With TPSSh, we obtain for HInS [Pm] (+2% uniaxial strain along [001]) a theoretical direct gap Eg,dir of 2.371 eV.
With DSH, we obtain for barium strontium niobium oxide (BaSrNb4O12) [P2/m] (+2.4% biaxial strain in the (100) plane, other dimensions held) a theoretical direct gap Eg,dir of 5.379 eV. Measurements on unstrained Ba0.5Sr0.5Nb2O6 (alloy, P4bm) find a smallest direct gap of 4.4 eV (photoelectrolysis quantum efficiency).
With HSEsol, we obtain for cesium cadmium iridium chloride (CsCdIrCl6) [P312] a theoretical direct gap Eg,dir of 3.888 eV.
Calculations on an ultrathin sheet of Pb4Se3Te with HSE yield a theoretical direct gap Eg,dir of 1.609 eV.
With HSE, we obtain for silver zinc chloride (Ag2ZnCl4) [Aem2] a theoretical direct gap Eg,dir of 3.175 eV.
With DD-RSH-CAM, we obtain for CuAl3As2Se2 [P-4m2] a theoretical direct gap Eg,dir of 2.325 eV.
Calculations on O2Se [C2/c] with HSE06+D3(BJ) yield a theoretical direct gap Eg,dir of 4.729 eV.
With HSE, we obtain for CdMgZn3O5 [P1] (-2.4% uniaxial strain along [010]) a theoretical direct gap Eg,dir of 2.402 eV, a strain energy Es of 2.502 meV per atom and a uniaxial stress (tension positive) of -2.416 GPa.